Calculated properties

rev-vdW-DF2 gives the surface reaction CHCHCCHO* + O* ⟶ CHCHCCO* + OH* on the Ir(111) slab (remark: not checked against measurements) an energy of reaction with all species adsorbed separately of 0.18 eV.
RPBE//rev-vdW-DF2 predicts that BH₂N(CH₃)₂* dissociation into N(CH₃)₂* and BH₂* on Mo(111) (remark: not checked against measurements) has an energy of reaction with all species adsorbed separately of -0.26 eV.
optB88-vdW//r2SCAN+rVV10 gives the reaction [C5H9O2]* + MoO2Cl2 → Cl* + [C5H9O2]MoO2Cl* at a full inhibitor layer of pivalic acid (bound by tBuCOOH → C5H9O2* + ½ H2; 3.9 per nm²), less one molecule per cell, on pristine (100) surface of TiN (cell footprint 1.78 nm²) (remark: not checked against measurements; other bonds change too) a ΔE_rxn (separated reactants → adsorbed products) of 0.90 eV.
r2SCAN+rVV10//rev-vdW-DF2 predicts that the elementary step MoF₅* + SiI₃* → MoF₄* + SiFI₃* on Si-terminated tetragonal MoSi₂(112) (remark: this method puts whole depositions too far uphill; an adsorbate has partly split) has an energy of reaction with all species adsorbed separately of -0.45 eV.